Calculated properties

SrInO(OH)3 in P1 was studied in DFT-PBEsol, where its cell volume per atom equals 11.4 Å^3/atom.